Calculated properties

When Be3Ga8GeSi2B2As16 (P-4) is calculated with HSEsol, the net magnetic moment μ is 0.0 Bohr magnetons per atom.
When the junction between β-Ga2O3 and β-Al0.5In0.5GaO3 on β-Al0.5In0.5GaO3(010) is calculated with a dielectric-dependent hybrid + spin-orbit coupling, the barrier height for electrons going from β-Ga2O3 to β-Al0.5In0.5GaO3 is 0.0196 eV, the calculated band gap Eg of β-Ga2O3 is 4.80 eV and the calculated band gap Eg of β-Al0.5In0.5GaO3 is 4.68 eV.